Simulation summary

Task: estimate the HISS result for the oxygen vacancy complexed with nitrogen in the vicinity of the interface of amorphous Al2O3 with bixbyite-type In2O3(001) (d_int = 5.2 Å (in a-Al2O3, from interface #1)) (remark: one site in one model; includes a wider rearrangement of the stack; the same calculation in HSE06 missed its lab check).
Answer: transition level above valence band of bixbyite In2O3 (+3/+2) 2.89 eV, transition level above valence band of bixbyite In2O3 (+2/0) 3.05 eV and transition level above valence band of bixbyite In2O3 (+2/-1) 3.06 eV